According to HSE03, Ni4Cu5Al3 (P3m1, trigonal) has a calculated electronic band gap of 0.00 eV.
According to TM, PtNO2F6 (Cmmm, orthorhombic) has a calculated electronic band gap of 0.00 eV.
At the PBEsol+DMFT level, TaTiPt10 (C2/m, monoclinic) shows a calculated electronic band gap of 0.00 eV.
According to HSE, CaReF6 (R-3m) has a calculated electronic band gap of 4.06 eV.
At the HSE level, ordered TiMoSe1.5Te2.5 (Cm, monoclinic) (at 8 GPa) shows a calculated electronic band gap of 0.00 eV.
According to HSE03, CdFe2O4 (Imma, orthorhombic) has a calculated electronic band gap of 2.32 eV. In experiments on CdFe2O4 (Fd-3m), the band gap is 2.3 eV.
At the GGA-PBEsol level, Sr4Al5Sn (Amm2, orthorhombic) shows a calculated electronic band gap of 0.00 eV.
At the HSE level, Rh2Ni7 (Fmmm, orthorhombic) (remark: doubtful: the cell isn't fully relaxed) shows a calculated electronic band gap of 0.00 eV.
At the GW (G0W0 from r2SCAN) level, ZnBi2PbO6 (R3, rhombohedral) shows a calculated electronic band gap of 2.34 eV.
At the HSE level, Mg2MnN3 (P-1, triclinic) (-3% uniaxial strain along [001], other dimensions held) (remark: doubtful: the k-points may have missed a band edge, or a crossing of bands) shows a calculated electronic band gap of 2.05 eV.
At the HSE level, MoAs2 (C2/m, monoclinic) (+2% biaxial strain in the (010) plane, other dimensions held) shows a calculated electronic band gap of 0.00 eV. Experiment gives unstrained MoAs2 (C2/m) a band gap of 0 eV (a metal, no gap).
According to DSH, AgAlO2 (I-42d, tetragonal) has a calculated electronic band gap of 3.45 eV. As measured, AgAlO2 (β, cristobalite type) has a band gap of 2.83 eV.